Simulation summary

Q: What does optB88-vdW//rev-vdW-DF2 give for H loss from cyclic CH2CH2CH2CH2CH2CH2* to cyclic CH2CH2CH2CH2CH2CH* and adsorbed H on Al-terminated RuAl(100) (remark: not checked against measurements)?
A: The reaction energy (each species adsorbed separately) is 0.03 eV.

Q: What does RPBE//rev-vdW-DF2 give for the dissociation step *CCHCH2CCCHC → *CHCCCH2CHC + *C on the (111) facet of Ir (remark: not checked against measurements)?
A: The reaction energy (each species adsorbed separately) is 0.13 eV.

Task: estimate the RPBE//r2SCAN+rVV10 result for the etch step *W + *O → WO(g) (the W is an adatom, and takes O from the terrace) on W(110) whose terrace holds 0.9 O atoms per nm² (1.13 nm² cell) (remark: not checked against measurements; its electronic state is in doubt).
Answer: reaction energy (to the separated products) 5.85 eV, desorption energy of the gaseous product 5.03 eV and desorption energy of the gaseous product (from its lowest adsorbed form found) 5.49 eV

Task: estimate the rev-vdW-DF2//r2SCAN+rVV10 result for the reaction Ru(tmm)(CO)3 → Ru(tmm)(CO)2* + CO (Ru(tmm)(CO)3 = tricarbonyl(trimethylenemethane)ruthenium) at a full inhibitor layer of benzoic acid (bound by PhCOOH + NH2* → C7H5O2* + NH3; 4.3 per nm²), less one molecule per cell, on amorphous Si3N4 with 4.3 NH2 and 4.3 NH per nm² (1.16 nm² cell) (remark: not checked against measurements; its edge-sharing tetrahedra may be unusually reactive; one patch of a glass that a learned potential made; the slab has a lower form).
Answer: reaction energy (from the separated reactants to the adsorbed products) 1.86 eV and reaction energy (from the separated reactants to the separated products) 2.01 eV

Q: What does rev-vdW-DF2//r2SCAN+rVV10 give for the reaction SiH2Cl* + H* → SiH2* + HCl(g) (elimination from an adsorbed fragment; the group's Cl leaves with the other site's H) at two bonded surface atoms (Ge-SiH2Cl and Ge-H) on otherwise H-covered Ge(110) (1.36 nm² cell) (remark: not checked against measurements)?
A: The reaction energy (to the separated products, at the best site found) is 2.28 eV.

Q: What does optB88-vdW//rev-vdW-DF2 give for the dissociation step N2(a) → 2 N(a) over Mo(110) with an adlayer of 12.5 NH per nm² (1.12 nm² cell) (remark: not checked against measurements)?
A: The reaction energy (each species adsorbed separately) is -1.69 eV.

Task: estimate the rev-vdW-DF2 result for the reaction Pt(cyclo[C(CH2)CHCHCHCH])* → Pt* + cyclo[C(CH2)CHCHCHCH]* on Si-terminated PtSi(011) (axes b < a < c) (remark: this method puts whole depositions too far uphill).
Answer: reaction energy (each species adsorbed separately) 0.49 eV

Task: estimate the optB88-vdW//rev-vdW-DF2 result for the surface reaction ScI3(ads) + AlH2(ads) → AlH2I(ads) + ScI2(ads) on Al/Sc-terminated Al3Sc(111) (remark: this method puts whole depositions too far uphill).
Answer: reaction energy (each species adsorbed separately) 1.14 eV

Task: estimate the rev-vdW-DF2//r2SCAN+rVV10 result for the reaction [C2H6N]* + Ru(PhEt)(Et-chd) → [C2H6N]Ru(PhEt)* + Et-chd (Ru(PhEt)(Et-chd) = (1-ethyl-1,4-cyclohexadiene)(ethylbenzene)ruthenium) at a full inhibitor layer of bis(dimethylamino)dimethylsilane (bound by SiMe2(NMe2)2 → SiC4H12N* + C2H6N*; 1.1 per nm²) on clean TiN(100) surface (1.78 nm² cell) (remark: not checked against measurements; a spectator ligand has slipped on or left its metal).
Answer: reaction energy (from the separated reactants to the separated products) 0.42 eV

Q: What does r2SCAN+rVV10 give for the reaction Si-CH3 + HF → Si-F + CH4 of one molecule with one Si-CH3 bond in OSG (SiCOH) with one methyl group per Si atom (modeled as Si22C22O33H66) (at one 1.85 Å bond picked for a low transition state, with the attacked Si bonded to 2 O and 2 C, and the leaving C to 3 H and 1 Si at angles of 111°, 111° and 113° to the bond) (remark: this method missed its lab check on reaction energies; the glass is a bond-switching model)?
A: The reaction energy (from the free gas and the empty glass, with the by-product removed to the gas, negative if favourable) is -1.64 eV.

Task: estimate the rev-vdW-DF2 result for dissociation of adsorbed cyclo[C(CHCH3)CHCHCHCH] into cyclo[C(CHCH2)CHCHCHCH]* and H* on Ni(111) (remark: not checked against measurements).
Answer: reaction energy (each species adsorbed separately) -0.19 eV

Q: What does optB88-vdW//r2SCAN+rVV10 give for the reaction BuNH2 → C4H10N* + H* (by N-H scission; BuNH2 = butylamine) on bare Cu(111) (0.88 nm² cell) (remark: not checked against measurements)?
A: The reaction energy (from the separated reactants to the adsorbed products, with the surface annealed) is -0.41 eV.

Task: estimate the r2SCAN+rVV10 result for the reaction Si-O + H2 → Si-H + H-O of one molecule with one Si-O bond in SiO2 glass (at one 1.65 Å bond picked for a low transition state, with the attacked Si bonded to 4 O, and the leaving O to 2 Si at an angle of 157° to the bond) (remark: this method missed its lab check on reaction energies; a learned potential made the glass).
Answer: reaction energy (from the free gas and the empty glass, negative if favourable) 0.27 eV

Q: What does optB88-vdW//rev-vdW-DF2 give for the surface reaction CH2NH* → CH2N* + H* on the Si-terminated IrSi(011) surface (axes b < a < c) (remark: not checked against measurements)?
A: The reaction energy (each species adsorbed separately) is 0.42 eV.

Task: estimate the optB88-vdW//rev-vdW-DF2 result for Al(CH3CH(CH2)CH3)F* → AlF* + CH3CH(CH2)CH3* on the Al-terminated γ-TiAl(110) surface (remark: this method puts whole depositions too far uphill).
Answer: reaction energy (each species adsorbed separately) 0.57 eV

Q: What does RPBE//rev-vdW-DF2 give for the elementary step CH3C(O)CC(CH3)O* → CH3C(C)O* + CH3CO* on the Ru/Si-terminated (110) surface of RuSi in the CsCl structure type (remark: not checked against measurements)?
A: The reaction energy (each species adsorbed separately) is 0.81 eV.